| Crystal | Case | Theory | Remark | Result |
|---|---|---|---|---|
| amorphous InGaZnO4 of low density (5.53 g/cm³) | Ga atom (neighbours O at 1.80, 1.82 and 1.84 Å; H at 1.63 Å; nearest metal Zn at 2.93 Å; 1.58 Å from the defect) at an O vacancy holding one H (charge -1; as H on metal; the missing O was bonded to 1 In and 2 Ga; nearest metals Ga at 1.6 Å, In at 2.1 Å, Ga at 2.5 Å, Zn at 3.4 Å and In at 3.5 Å) | HSE06 ΔSCF on r2SCAN geometries | not checked against measurements; a learned potential made the glass; metals trap two of the electrons, and in HSE06 such forms are almost never as stable as charge +1; includes a lasting rearrangement of the glass; without the cell's charged background, about 0.2 eV higher per unit of positive charge | Ga 2p core-level binding energy shift relative to the Ga average in the defect-free film -0.44 eV |
| gaseous AlH3(AsH3) | name: (arsine)trihydridoaluminium | binary-encounter-Bethe (BEB) theory on Hartree-Fock orbitals with an ωB97M-V threshold | not checked against measurements | peak electron-impact total ionization cross section (TICS) 9.81 Å²; energy of the electron-impact ionisation cross-section maximum 56 eV |